Q: What does DFT-r2SCAN give for ψ-Au$_3$In$_2$?
A: The DOS near E$_F$ (about ±0.2 eV) is 0.249 states/eV per atom.

Q: What does DFT-PBEsol give for BaFe$_2$HfO$_6$ in P4/mmm (in the BaAl$_2$HfO$_6$ lattice)?
A: The DOS near E$_F$ (about ±0.2 eV) is 0.533 states/eV per atom, the spin polarisation of the electronic states near the Fermi level is -59.37 % and the largest atomic spin magnetic moment is 1.984 μB.

Q: What does DFT-PBE give for BaZn$_2$ in Imma (ε$_{biax}$ = -1% in the (001) plane)?
A: The DOS near E$_F$ (about ±0.2 eV) is 0.654 states/eV per atom.

Task: estimate the DFT-PBE result for Ti$_3$Pb in P6$_3$/mmc (in the Ti$_3$Sn lattice).
Answer: DOS near E$_F$ (about ±0.2 eV) 1.060 states/eV per atom

Task: estimate the PW91 result for TiTa$_2$Si$_6$ in C222 (uniaxial strain ε = -2% along [010]).
Answer: DOS near E$_F$ (about ±0.2 eV) 0.238 states/eV per atom

Q: What does DFT-PBEsol give for VMoN$_2$ in P6$_3$/mmc?
A: The DOS near E$_F$ (about ±0.2 eV) is 0.311 states/eV per atom.

Q: What does MS2 give for Ta$_2$MoN$_3$ in P-6 (in the Ta$_2$NbN$_3$ lattice)?
A: The DOS near E$_F$ (about ±0.2 eV) is 0.421 states/eV per atom.

Task: estimate the DFT-PBE result for C15 ZrZn2 in Fd-3m.
Answer: DOS near E$_F$ (about ±0.2 eV) 1.231 states/eV per atom

Q: What does SCAN give for Ti$_2$Nb$_2$VN$_5$ in I4mm (under biaxial strain of +2% in the (100) plane, other dimensions fixed)?
A: The DOS near E$_F$ (about ±0.2 eV) is 0.515 states/eV per atom.

Task: estimate the PBEsol+SOC result for PtCu3 in C2/m (-2.25% biaxial strain in the (100) plane, other dimensions held).
Answer: DOS near E$_F$ (about ±0.2 eV) 0.390 states/eV per atom and mean Fermi velocity ⟨v$_F$⟩ 5.930 10⁵ m/s

Task: estimate the PW91 result for MnFe$_3$ in Pmm2.
Answer: DOS near E$_F$ (about ±0.2 eV) 1.111 states/eV per atom and mean Fermi velocity ⟨v$_F$⟩ 3.079 10⁵ m/s

Q: What does LAK give for ZrNb3 in Cmmm (+2.4% biaxial strain in the (001) plane)?
A: The DOS near E$_F$ (about ±0.2 eV) is 1.407 states/eV per atom and the mean Fermi velocity ⟨v$_F$⟩ is 3.765 10⁵ m/s.

Q: What does DFT (LDA) give for MnCoPdFe in P4mm?
A: The DOS near E$_F$ (about ±0.2 eV) is 1.310 states/eV per atom, the mean Fermi velocity ⟨v$_F$⟩ is 1.812 10⁵ m/s, the spin polarisation of the electronic states near the Fermi level is -21.92 % and the largest atomic spin magnetic moment is 3.194 μB.

Q: What does DFT-PBE give for Sn$_2$NCl in R-3m?
A: The DOS near E$_F$ (about ±0.2 eV) is 0.217 states/eV per atom and the mean Fermi velocity ⟨v$_F$⟩ is 5.257 10⁵ m/s.

Task: estimate the DFT (LDA) result for ReSeTe in P-6m2.
Answer: DOS near E$_F$ (about ±0.2 eV) 0.979 states/eV per atom

Task: estimate the DFT-PBEsol result for Co$_2$ZrSi$_2$ in I4/mmm.
Answer: DOS near E$_F$ (about ±0.2 eV) 0.516 states/eV per atom

Q: What does DFT (LDA) give for HfTi3Si2Ge2 in Pm (at 3 GPa)?
A: The DOS near E$_F$ (about ±0.2 eV) is 0.274 states/eV per atom.

Task: estimate the DFT-PBEsol result for Hf2Ti3N5 in Immm (+1.6% biaxial strain in the (001) plane, other dimensions held).
Answer: DOS near E$_F$ (about ±0.2 eV) 0.392 states/eV per atom, ΔE vs. the undeformed cell 10.55 meV/atom and average in-plane normal stress (+ tensile, − compressive) 10.07 GPa

Q: What does DFT-PBE give for EuRh$_2$As$_2$ in I4/mmm (in the EuFe$_2$As$_2$ lattice) (remark: doubtful)?
A: The DOS near E$_F$ (about ±0.2 eV) is 0.807 states/eV per atom and the spin polarisation of the electronic states near the Fermi level is 26.80 %.

Task: estimate the DFT-PBEsol result for Ag1 Co1 In5 Sn1 in P4mm, #99 (under 1.5 GPa).
Answer: DOS near E$_F$ (about ±0.2 eV) 0.448 states/eV per atom, spin polarisation of the electronic states near the Fermi level -1.75 % and largest atomic spin magnetic moment 0.606 μB

Task: estimate the LAK result for RhCo in R-3m (ε$_{biax}$ = +1.2% in the (11-20) plane).
Answer: DOS near E$_F$ (about ±0.2 eV) 0.839 states/eV per atom, mean Fermi velocity ⟨v$_F$⟩ 4.792 10⁵ m/s, spin polarisation of the electronic states near the Fermi level -57.71 % and largest atomic spin magnetic moment 2.206 μB

Task: estimate the LAK result for WC-type NbN in P-6m2 (-1.5% biaxial strain in the (0001) plane).
Answer: DOS near E$_F$ (about ±0.2 eV) 0.066 states/eV per atom

Task: estimate the DFT-PBEsol result for LaCu2In in Fm-3m (-4.5% uniaxial strain along [111], other dimensions held).
Answer: DOS near E$_F$ (about ±0.2 eV) 0.370 states/eV per atom, mean Fermi velocity ⟨v$_F$⟩ 5.157 10⁵ m/s, ΔE vs. the undeformed cell 17.20 meV/atom and uniaxial tensile stress (negative in compression) -6.891 GPa

Task: estimate the LDA (VWN) result for γ-MoC in P-6m2.
Answer: DOS near E$_F$ (about ±0.2 eV) 0.218 states/eV per atom, mean Fermi velocity ⟨v$_F$⟩ 5.508 10⁵ m/s, intraband plasma frequency ω$_p$ (isotropic average) 4.181 eV, in-plane Drude plasma frequency 4.337 eV, ħω_p,c 3.851 eV and ⟨ρλ⟩ (orientational average) 16.46 10⁻¹⁶ Ω m²

Q: What does optB88-vdW give for AgBa3N in P63/mmc (remark: doubtful)?
A: The DOS near E$_F$ (about ±0.2 eV) is 0.737 states/eV per atom.

Q: What does DFT-r2SCAN give for PdAu in Pm-3m (on the lattice of PdCu)?
A: The DOS near E$_F$ (about ±0.2 eV) is 0.492 states/eV per atom.

Task: estimate the DFT-r2SCAN result for AuIn$_3$ in Pm-3n (in the AuTl$_3$ lattice).
Answer: DOS near E$_F$ (about ±0.2 eV) 0.390 states/eV per atom

Q: What does DFT (LDA) give for a 2D form of MoReS$_2$Te$_2$?
A: The DOS near E$_F$ (about ±0.2 eV) is 0.483 states/eV per atom.

Task: estimate the DFT-PBE result for Sn$_3$Ge$_5$ in Pm (under biaxial strain of +1% in the (001) plane, other dimensions fixed).
Answer: DOS near E$_F$ (about ±0.2 eV) 0.114 states/eV per atom

Task: estimate the PW91 result for Nb (columbium) in Im-3m (under an applied pressure of 4 GPa).
Answer: DOS near E$_F$ (about ±0.2 eV) 1.519 states/eV per atom and mean Fermi velocity ⟨v$_F$⟩ 5.614 10⁵ m/s

Q: What does WC give for A15 Nb3Pt in Pm-3n (at 8 GPa)?
A: The DOS near E$_F$ (about ±0.2 eV) is 1.177 states/eV per atom.

Task: estimate the DFT (LDA) result for ZrTi3Si4 in Pm.
Answer: DOS near E$_F$ (about ±0.2 eV) 0.324 states/eV per atom